Simulation summary

crystal & space group & case & functional & remark & spin-up minus spin-down electron count in the atom's Voronoi cell [electrons] \\
\hline
diamond cubic silicon & #227 & As$_{Si}$-Zn$_{Si}$, charge +1, spin 1, about C3v symmetry, nucleus: Si with 4 Si at 2.36 to 2.37 Å, 5.94 Å from the atom with the most spin, mean of 6 alike & r2SCAN on HSE06 geometries & the ground state is unsure; probably depends on the cell's size & 0.030 \\
4H-SiC & P63mc & Si on C's site next to a vacancy of C, 4H polytype, charge -1, spin 1/2, on the quasi-cubic site of C and the quasi-cubic site of C, about C1 symmetry, nucleus: C with 4 Si at 1.86 to 1.92 Å, 4.77 Å from the atom with the most spin & r2SCAN on HSE06 geometries & - & 0.028 \\